Calculated properties

| Compound | Space group | Case | Method | Remark | Result |
|---|---|---|---|---|---|
| anti-CdI2-type dititanium monoxide | - | +3% shear strain between [11-20] and [1-100] | PBEsol | - | computed band-gap energy 0.00 eV |
| SnMn2ZnO6 | R3 | - | HSE06 | - | effective mass of electrons 1.16 m_0 |
| PbZrP2O8 | P-3m1 | - | r2SCANh+SOC | - | volume 14.2 Å³ per atom |
| RuWNbC | P-6m2 | - | SevenNet-l3i5 (machine-learned potential) | - | lowest zone-center optical phonon frequency (negative if imaginary) 30.70 1/cm |
| Ga3C | R-3m | - | PET-OMat-S (machine-learned potential) | - | lowest zone-center optical phonon frequency (negative if imaginary) 40.83 1/cm |
| GaCaSr2N3 | P4/mmm | +1.8% shear strain between [110] and [001] | r2SCAN | - | average nearest-neighbor distance ⟨dNN⟩ 2.161 Å; shortest Sr–neighbor distance in the first coordination shell 2.395 Å; maximum first-shell Sr–neighbour separation r_max 2.688 Å |
| Mg5SSeTe3 | R3m | - | MACE-MPA-0 (machine-learned potential) | - | arithmetic mean of the Voigt and Reuss shear moduli 14.54 GPa; E_Hill 39.26 GPa; elastic stiffness c11 67.96 GPa; elastic stiffness c12 33.75 GPa; elastic stiffness c13 28.74 GPa; elastic stiffness c33 73.30 GPa |
| Ni5Fe | Cmmm | - | EAM (force field) | without LO-TO splitting | highest Γ-point phonon frequency 315 1/cm |